DFT results

According to rev-vdW-DF2, the reaction Ru(dmbd)(CO)3* → Ru(dmbd)(CO)2* + CO* on Ru(10-15) precovered with 11.8 H per nm² (1.69 nm² cell, dmbd: 2,3-dimethylbutadiene) (remark: this method missed its lab check on clean surfaces' barriers; the clean surface was searched harder than the layer; it binds differently on the clean surface) has an E$_{TS}$(covered) − E$_{TS}$(clean), both relative to the gas phase of 2.19 eV.
According to r2SCAN+rVV10//rev-vdW-DF2, the reaction Mo(C6H6)2* → Mo(cyclo[CCHCHCHCHCH])(C6H6)* + H* on Mo(321) precovered with 6.6 CO per nm² (1.67 nm² cell) (remark: the same calculation in rev-vdW-DF2 missed its lab check on clean surfaces' barriers; it binds differently on the clean surface) has an E$_{TS}$(covered) − E$_{TS}$(clean), both relative to the gas phase of 2.56 eV.